Computed values

At the optB88-vdW level, Sn₃Sb₄ [P4̄3m, cubic] shows a theoretical ε(lowest unoccupied) − ε(highest occupied) of 0.149 eV.

According to evGW0@r2SCAN, a substitutional B impurity at the N site (B_N) (site 2 of 2) in AgC₄N₃ [Ima2, orthorhombic] (16.7% B) has a theoretical ε(lowest unoccupied) − ε(highest occupied) of 3.155 eV.

At the PBEsol level, a neutral Ru-site vacancy (V_Ru) in filled skutterudite ThRu₄P₁₂ (34-atom cell) shows a theoretical ε(lowest unoccupied) − ε(highest occupied) of 0.000 eV.

According to PBEsol, a substitutional Sn impurity at the Sb site (Sn_Sb) in SrCaSb [I4/mmm, tetragonal] (1 in 10) has a theoretical ε(lowest unoccupied) − ε(highest occupied) of 0.000 eV.

According to LDA, a substitutional As impurity at the Sb site (As_Sb) (site 6 of 8) in In₂Ga₃Al₃Sb₈ [P1, triclinic] (1 in 16) has a theoretical ε(lowest unoccupied) − ε(highest occupied) of 0.018 eV.

According to HSE06, a neutral Sb vacancy (site 6 of 6) in Ga5Al3As2Sb6 [Pm] (32-atom cell) has a theoretical ε(lowest unoccupied) − ε(highest occupied) of 0.000 eV.

According to PBEsol, Bi substituting for Ge (5-fold site) in Fe2Ge3 [P-4c2] (1 in 24) (remark: doubtful: the moment doesn't fit the electron count, so bands are partly filled on this k-mesh) has a theoretical ε(lowest unoccupied) − ε(highest occupied) of 0.000 eV.

At the r2SCAN+rVV10 level, As substituting for S in ZnGa2S4 [P-42m] (1 in 16) shows a theoretical ε(lowest unoccupied) − ε(highest occupied) of 0.865 eV.